Computed values

Compound, System, Theory, Remark, Result
two-atom system of uncharged Rb and Lu in free space, "lowest-energy electronic solution found, vs. two non-interacting atoms", scalar-relativistic LDA, not checked against measurements, potential energy of interaction with the atoms 0.8 Å apart 540.4 eV; potential energy of interaction with the atoms 0.9 Å apart 336.1 eV; potential energy of interaction with the atoms 1 Å apart 214.3 eV; potential energy of interaction with the atoms 1.1 Å apart 140.4 eV; potential energy of interaction with the atoms 1.2 Å apart 92.87 eV; potential energy of interaction with the atoms 1.3 Å apart 62.47 eV
single gas-phase pair of neutral Ar atoms, "lowest-energy electronic solution found, vs. two non-interacting atoms", scalar-relativistic r²SCAN, this method missed its lab check on noble gases' repulsion below 80 eV, potential energy of interaction with the atoms 0.15 Å apart 11299.5 eV; potential energy of interaction with the atoms 0.2 Å apart 6495.6 eV; potential energy of interaction with the atoms 0.25 Å apart 4147.3 eV; potential energy of interaction with the atoms 0.3 Å apart 2860.1 eV; potential energy of interaction with the atoms 0.35 Å apart 1976.3 eV; potential energy of interaction with the atoms 0.4 Å apart 1404.8 eV
two-atom system of uncharged C and Ar in free space, "lowest-energy electronic solution found, vs. two non-interacting atoms", scalar-relativistic CCSD(T), not checked against measurements, potential energy of interaction with the atoms 0.35 Å apart 767.5 eV; potential energy of interaction with the atoms 0.4 Å apart 551.2 eV; potential energy of interaction with the atoms 0.45 Å apart 410.3 eV; potential energy of interaction with the atoms 0.5 Å apart 315.6 eV; potential energy of interaction with the atoms 0.6 Å apart 199.4 eV; potential energy of interaction with the atoms 0.7 Å apart 124.0 eV
two-atom system of uncharged Tc and Ba in free space, "lowest-energy electronic solution found, vs. two non-interacting atoms", scalar-relativistic Hartree-Fock, not checked against measurements, potential energy of interaction with the atoms 0.35 Å apart 8945.9 eV; potential energy of interaction with the atoms 0.4 Å apart 6178.9 eV; potential energy of interaction with the atoms 0.45 Å apart 4463.5 eV; potential energy of interaction with the atoms 0.5 Å apart 3314.7 eV; potential energy of interaction with the atoms 0.6 Å apart 1890.6 eV; potential energy of interaction with the atoms 0.7 Å apart 1099.4 eV
two-atom system of uncharged Ge and Tc in free space, "lowest-energy electronic solution found, vs. two non-interacting atoms", scalar-relativistic r²SCAN, not checked against measurements; r2SCAN's free Tc atom has a configuration that isn't the lowest in CCSD(T), potential energy of interaction with the atoms 1 Å apart 150.2 eV; potential energy of interaction with the atoms 1.1 Å apart 95.76 eV; potential energy of interaction with the atoms 1.2 Å apart 61.09 eV; potential energy of interaction with the atoms 1.3 Å apart 38.65 eV; potential energy of interaction with the atoms 1.4 Å apart 23.55 eV; potential energy of interaction with the atoms 1.5 Å apart 13.75 eV
two-atom system of uncharged As and Pb in free space, "lowest-energy electronic solution found, vs. two non-interacting atoms", scalar-relativistic ωB97M-V, not checked against measurements, potential energy of interaction with the atoms 0.35 Å apart 9312.6 eV; potential energy of interaction with the atoms 0.4 Å apart 6434.9 eV; potential energy of interaction with the atoms 0.45 Å apart 4549.6 eV; potential energy of interaction with the atoms 0.5 Å apart 3244.4 eV; potential energy of interaction with the atoms 0.6 Å apart 1730.8 eV; potential energy of interaction with the atoms 0.7 Å apart 999.3 eV
two-atom system of uncharged Ni and Te in free space, "lowest-energy electronic solution found, vs. two non-interacting atoms", scalar-relativistic MP2, "not checked against measurements; far from CCSD(T), as second order isn't enough", potential energy of interaction with the atoms 1.5 Å apart 11.99 eV
an isolated pair of neutral Li and As atoms, "lowest electronic state found, relative to the separate atoms", scalar-relativistic ωB97M-V, not checked against measurements, potential energy of interaction with the atoms 0.8 Å apart 49.59 eV; potential energy of interaction with the atoms 0.9 Å apart 31.70 eV; potential energy of interaction with the atoms 1 Å apart 21.03 eV; potential energy of interaction with the atoms 1.1 Å apart 14.35 eV; potential energy of interaction with the atoms 1.2 Å apart 9.952 eV; potential energy of interaction with the atoms 1.3 Å apart 6.947 eV
two-atom system of uncharged Nb and Lu in free space, "lowest-energy electronic solution found, vs. two non-interacting atoms", scalar-relativistic MP2, "not checked against measurements; less sure, as one determinant describes the pair poorly", potential energy of interaction with the atoms 1.8 Å apart 1.404 eV; potential energy of interaction with the atoms 2.2 Å apart -1.222 eV
two-atom system of uncharged V and Zr in free space, "lowest-energy electronic solution found, vs. two non-interacting atoms", scalar-relativistic CCSD(T), not checked against measurements, potential energy of interaction with the atoms 1.6 Å apart 1.851 eV
an isolated pair of neutral Mo and Tl atoms, "lowest electronic state found, relative to the separate atoms", scalar-relativistic ωB97M-V, "not checked against measurements; lacks spin-orbit coupling, which matters here", potential energy of interaction with the atoms 1.8 Å apart 11.17 eV; potential energy of interaction with the atoms 2 Å apart 4.778 eV; potential energy of interaction with the atoms 2.2 Å apart 1.586 eV; potential energy of interaction with the atoms 2.4 Å apart 0.090 eV; potential energy of interaction with the atoms 2.6 Å apart -0.729 eV
two-atom system of uncharged Ge and In in free space, "lowest-energy electronic solution found, vs. two non-interacting atoms", scalar-relativistic MP2, not checked against measurements, potential energy of interaction with the atoms 0.8 Å apart 460.8 eV; potential energy of interaction with the atoms 0.9 Å apart 285.5 eV; potential energy of interaction with the atoms 1 Å apart 175.4 eV; potential energy of interaction with the atoms 1.1 Å apart 108.5 eV; potential energy of interaction with the atoms 1.2 Å apart 68.06 eV; potential energy of interaction with the atoms 1.3 Å apart 43.22 eV
two-atom system of uncharged Li and Be in free space, "lowest-energy electronic solution found, vs. two non-interacting atoms", scalar-relativistic MP2, not checked against measurements, potential energy of interaction with the atoms 0.25 Å apart 262.5 eV; potential energy of interaction with the atoms 0.3 Å apart 186.4 eV; potential energy of interaction with the atoms 0.35 Å apart 134.9 eV; potential energy of interaction with the atoms 0.4 Å apart 99.15 eV; potential energy of interaction with the atoms 0.45 Å apart 73.97 eV; potential energy of interaction with the atoms 0.5 Å apart 56.03 eV
two-atom system of uncharged Y and La in free space, "lowest-energy electronic solution found, vs. two non-interacting atoms", scalar-relativistic LDA, not checked against measurements, potential energy of interaction with the atoms 2.4 Å apart -2.555 eV
two-atom system of uncharged Zn and I in free space, "lowest-energy electronic solution found, vs. two non-interacting atoms", scalar-relativistic ωB97M-V, not checked against measurements, potential energy of interaction with the atoms 1.3 Å apart 45.08 eV; potential energy of interaction with the atoms 1.4 Å apart 29.45 eV; potential energy of interaction with the atoms 1.5 Å apart 19.09 eV; potential energy of interaction with the atoms 1.6 Å apart 12.12 eV; potential energy of interaction with the atoms 1.8 Å apart 4.212 eV; potential energy of interaction with the atoms 2 Å apart 0.672 eV
two-atom system of uncharged Si and Zn in free space, "lowest-energy electronic solution found, vs. two non-interacting atoms", scalar-relativistic r²SCAN, not checked against measurements, potential energy of interaction with the atoms 1.8 Å apart 0.856 eV; potential energy of interaction with the atoms 2 Å apart -0.557 eV; potential energy of interaction with the atoms 2.2 Å apart -1.032 eV
two-atom system of uncharged Fe and Au in free space, "lowest-energy electronic solution found, vs. two non-interacting atoms", scalar-relativistic PBE0, not checked against measurements, potential energy of interaction with the atoms 1.4 Å apart 26.31 eV; potential energy of interaction with the atoms 1.5 Å apart 16.47 eV; potential energy of interaction with the atoms 1.6 Å apart 9.665 eV; potential energy of interaction with the atoms 1.8 Å apart 2.350 eV; potential energy of interaction with the atoms 2 Å apart -0.677 eV; potential energy of interaction with the atoms 2.2 Å apart -1.789 eV
two-atom system of uncharged Zr and Pb in free space, "lowest-energy electronic solution found, vs. two non-interacting atoms", scalar-relativistic ωB97M-V, "not checked against measurements; lacks spin-orbit coupling, which matters here", potential energy of interaction with the atoms 1.1 Å apart 189.2 eV; potential energy of interaction with the atoms 1.2 Å apart 126.4 eV; potential energy of interaction with the atoms 1.3 Å apart 85.50 eV; potential energy of interaction with the atoms 1.4 Å apart 58.21 eV; potential energy of interaction with the atoms 1.5 Å apart 39.69 eV; potential energy of interaction with the atoms 1.6 Å apart 26.68 eV
an isolated pair of neutral Li atoms, "lowest electronic state found, relative to the separate atoms", scalar-relativistic MP2, not checked against measurements, potential energy of interaction with the atoms 0.05 Å apart 2025.1 eV; potential energy of interaction with the atoms 0.07 Å apart 1318.4 eV; potential energy of interaction with the atoms 0.1 Å apart 812.9 eV; potential energy of interaction with the atoms 0.125 Å apart 591.6 eV; potential energy of interaction with the atoms 0.15 Å apart 452.4 eV; potential energy of interaction with the atoms 0.2 Å apart 291.8 eV
two-atom system of uncharged He and Bi in free space, "lowest-energy electronic solution found, vs. two non-interacting atoms", scalar-relativistic PBE0, "not checked against measurements; lacks spin-orbit coupling, which matters here", potential energy of interaction with the atoms 0.6 Å apart 176.2 eV; potential energy of interaction with the atoms 0.7 Å apart 109.5 eV; potential energy of interaction with the atoms 0.8 Å apart 69.93 eV; potential energy of interaction with the atoms 0.9 Å apart 45.18 eV; potential energy of interaction with the atoms 1 Å apart 29.46 eV; potential energy of interaction with the atoms 1.1 Å apart 19.44 eV
two-atom system of uncharged Li and Zn in free space, "lowest-energy electronic solution found, vs. two non-interacting atoms", scalar-relativistic ωB97M-V, not checked against measurements, potential energy of interaction with the atoms 1.3 Å apart 7.086 eV; potential energy of interaction with the atoms 1.4 Å apart 5.233 eV; potential energy of interaction with the atoms 1.5 Å apart 3.876 eV; potential energy of interaction with the atoms 1.6 Å apart 2.876 eV; potential energy of interaction with the atoms 1.8 Å apart 1.611 eV; potential energy of interaction with the atoms 2 Å apart 0.782 eV
two-atom system of uncharged Ar and Au in free space, "lowest-energy electronic solution found, vs. two non-interacting atoms", scalar-relativistic r²SCAN, not checked against measurements, potential energy of interaction with the atoms 2.2 Å apart 0.853 eV; potential energy of interaction with the atoms 2.4 Å apart 0.364 eV; potential energy of interaction with the atoms 2.6 Å apart 0.147 eV; potential energy of interaction with the atoms 2.8 Å apart 0.045 eV; potential energy of interaction with the atoms 3 Å apart -0.004 eV
an isolated pair of neutral Cu and I atoms, "lowest electronic state found, relative to the separate atoms", scalar-relativistic CCSD(T), not checked against measurements, potential energy of interaction with the atoms 1.1 Å apart 97.79 eV; potential energy of interaction with the atoms 1.2 Å apart 60.54 eV; potential energy of interaction with the atoms 1.3 Å apart 37.56 eV; potential energy of interaction with the atoms 1.4 Å apart 23.00 eV; potential energy of interaction with the atoms 1.5 Å apart 13.56 eV; potential energy of interaction with the atoms 1.6 Å apart 7.379 eV
two-atom system of uncharged As and Bi in free space, "lowest-energy electronic solution found, vs. two non-interacting atoms", scalar-relativistic PBE0, "not checked against measurements; lacks spin-orbit coupling, which matters here", potential energy of interaction with the atoms 1.8 Å apart 4.369 eV; potential energy of interaction with the atoms 2 Å apart -0.647 eV; potential energy of interaction with the atoms 2.2 Å apart -2.488 eV
single gas-phase pair of neutral K atoms, "lowest-energy electronic solution found, vs. two non-interacting atoms", scalar-relativistic PBE0, not checked against measurements, potential energy of interaction with the atoms 0.2 Å apart 7123.0 eV; potential energy of interaction with the atoms 0.25 Å apart 4581.8 eV; potential energy of interaction with the atoms 0.3 Å apart 3085.2 eV; potential energy of interaction with the atoms 0.35 Å apart 2118.9 eV; potential energy of interaction with the atoms 0.4 Å apart 1509.0 eV; potential energy of interaction with the atoms 0.45 Å apart 1112.1 eV
two-atom system of uncharged V and Cd in free space, "lowest-energy electronic solution found, vs. two non-interacting atoms", scalar-relativistic PBE0, not checked against measurements, potential energy of interaction with the atoms 2 Å apart 2.746 eV; potential energy of interaction with the atoms 2.2 Å apart 0.966 eV; potential energy of interaction with the atoms 2.4 Å apart 0.122 eV; potential energy of interaction with the atoms 2.6 Å apart -0.232 eV
an isolated pair of neutral Mn and Ag atoms, "lowest electronic state found, relative to the separate atoms", scalar-relativistic LDA, not checked against measurements, potential energy of interaction with the atoms 1.2 Å apart 51.25 eV; potential energy of interaction with the atoms 1.3 Å apart 33.18 eV; potential energy of interaction with the atoms 1.4 Å apart 21.05 eV; potential energy of interaction with the atoms 1.5 Å apart 13.28 eV; potential energy of interaction with the atoms 1.6 Å apart 7.979 eV; potential energy of interaction with the atoms 1.8 Å apart 2.020 eV
two-atom system of uncharged F and Ar in free space, "lowest-energy electronic solution found, vs. two non-interacting atoms", scalar-relativistic r²SCAN, not checked against measurements, potential energy of interaction with the atoms 2.4 Å apart -0.094 eV
an isolated pair of neutral Sc and Ba atoms, "lowest electronic state found, relative to the separate atoms", scalar-relativistic CCSD(T), "not checked against measurements; less sure, as one determinant describes the pair poorly", potential energy of interaction with the atoms 2 Å apart 5.295 eV; potential energy of interaction with the atoms 2.2 Å apart 2.712 eV; potential energy of interaction with the atoms 2.4 Å apart 1.348 eV
two-atom system of uncharged Cl and Rb in free space, "lowest-energy electronic solution found, vs. two non-interacting atoms", scalar-relativistic r²SCAN, not checked against measurements, potential energy of interaction with the atoms 1.8 Å apart 4.664 eV; potential energy of interaction with the atoms 2 Å apart -0.087 eV; potential energy of interaction with the atoms 2.2 Å apart -2.598 eV
an isolated pair of neutral I and W atoms, "lowest electronic state found, relative to the separate atoms", scalar-relativistic r²SCAN, not checked against measurements, potential energy of interaction with the atoms 0.9 Å apart 483.9 eV; potential energy of interaction with the atoms 1 Å apart 310.5 eV; potential energy of interaction with the atoms 1.1 Å apart 202.7 eV
an isolated pair of neutral Fe and Y atoms, "lowest electronic state found, relative to the separate atoms", scalar-relativistic MP2, "not checked against measurements; far from CCSD(T), as second order isn't enough", potential energy of interaction with the atoms 1.2 Å apart 30.24 eV; potential energy of interaction with the atoms 1.3 Å apart 14.68 eV